DFT results

Crystal, Symmetry, System, Functional, Remark, Result
FrCsMnF5, Pmmm, at the lattice parameters of FrRbMnF5, PBEsol, doubtful, hole mass (harmonic mean over directions) 2.097 m_e
Ca3Hf2S7, I4/mmm, -, MVS, -, hole mass (harmonic mean over directions) 0.678 m_e
C4Cl6Ge2O4Ru, P21/c, at 4 gigapascals, r²SCAN+D3(BJ), doubtful, hole mass (harmonic mean over directions) 3.123 m_e
C4H6N4O3S2, P-1, at 2 gigapascals, r²SCAN+D3(BJ)-ATM, doubtful, hole mass (harmonic mean over directions) 4.969 m_e
sulfur (S), Pnnm, (001) plane strained biaxially by +3%, rev-vdW-DF2, -, "hole mass (harmonic mean over directions) 1.402 m_e; energy relative to the unstrained cell 2.832 meV/atom; mean in-plane stress, positive in tension 0.611 GPa"
cubic strontium titanate, -, [001]–[110] shear strain: +1.5%, LAK, -, hole mass (harmonic mean over directions) 1.186 m_e; median energy of the optical transitions 6.436 eV; energy relative to the unstrained cell 1.036 meV/atom; shear stress 1.826 GPa
CaAg2Se2, P-3m1, -, PBEsol, -, hole mass (harmonic mean over directions) 0.195 m_e
W4SeTe7, Pm, uniaxial strain ε = +1.6% along [100], LDA, -, hole mass (harmonic mean over directions) 1.193 m_e
Li2BeSnSe4, I-4, at 1.5 gigapascals, PBEsol, -, hole mass (harmonic mean over directions) 0.505 m_e
SrTiP2O8, P-3m1, -, r2SCAN, -, hole mass (harmonic mean over directions) 1.962 m_e
Y2TaNbO8, Pnc2, at 12 GPa, r2SCAN, doubtful, hole mass (harmonic mean over directions) 3.715 m_e
C20H14MnO10, P-1, -, rVV10, doubtful, hole mass (harmonic mean over directions) 6.919 m_e
BaPdS2, Cmcm, -3% biaxial strain in the (001) plane, r2SCAN, doubtful, hole mass (harmonic mean over directions) 1.283 m_e
V2MoO8, Cmm2, "uniaxially strained by +1.5% along [100], zero transverse strain", PBEsol, -, "hole mass (harmonic mean over directions) 1.980 m_e; energy relative to the unstrained cell 2.361 meV/atom; uniaxial stress, positive in tension 4.218 GPa"
C4H11NO2Se, Pmn21, at the lattice parameters of C4H11NO2S, r²SCAN+D3(BJ), -, hole mass (harmonic mean over directions) 1.330 m_e
Se2S, P21, at 2 gigapascals, MN15-L, -, hole mass (harmonic mean over directions) 0.863 m_e
Cu2HgSiS2TeSe, P1, (001) plane strained biaxially by -1.5%, optPBE-vdW, doubtful, hole mass (harmonic mean over directions) 0.673 m_e
yttrium tantalate (YTaO4), Cmc21, at the lattice parameters of BiTaO4, BEEF-vdW, doubtful, hole mass (harmonic mean over directions) 3.196 m_e
C9H5N, P-1, "(001) biaxial strain, ε∥ = +1.5%, ε⊥ = 0", AK13, "doubtful: a control may not isolate what it is meant to, or may not be quite as described", hole mass (harmonic mean over directions) 6.288 m_e
AsCl5, C2/m, at 2 GPa, r²SCAN+D3(BJ), -, hole mass (harmonic mean over directions) 1.333 m_e
InAl3Te4, P63mc, -, PBEsol+D3(BJ), -, hole mass (harmonic mean over directions) 0.270 m_e
HfSnPt2Se8, P2/m, -, revTPSS, -, hole mass (harmonic mean over directions) 0.467 m_e
wurtzite-kesterite Ag2ZnSiS4, -, uniaxial strain ε = +1% along [001], PBEsol, -, "hole mass (harmonic mean over directions) 0.797 m_e; energy relative to the unstrained cell 0.341 meV/atom; uniaxial stress, positive in tension 0.582 GPa"
Si2PN3, P21, -, M11-L, -, hole mass (harmonic mean over directions) 0.935 m_e; median energy of the optical transitions 6.948 eV
θ-Al2O3, C2/m, +3.38% shear strain between [100] and [010], mBJ, -, hole mass (harmonic mean over directions) 4.149 m_e
C2H6N10O2, P-1, at 4.5 gigapascals, r²SCAN+D3(BJ), doubtful: two programs disagree under rVV10, hole mass (harmonic mean over directions) 2.382 m_e
CH7Ga3O, P-1, (010) plane strained biaxially by -2.4%, HSE06+D3(BJ), doubtful, hole mass (harmonic mean over directions) 1.067 m_e
Sn2GeSe6, R-3, -, r2SCAN, -, hole mass (harmonic mean over directions) 0.403 m_e
H8TiN2F6, P-3m1, -, r2SCAN, doubtful, hole mass (harmonic mean over directions) 5.439 m_e
YGa6As7, R3m, -, r2SCAN, -, hole mass (harmonic mean over directions) 0.200 m_e
C3H6N8, P-1, at 0.5 gigapascals, rVV10, doubtful, hole mass (harmonic mean over directions) 2.442 m_e
C13H12N2O2, P-1, -, rVV10, doubtful, hole mass (harmonic mean over directions) 4.251 m_e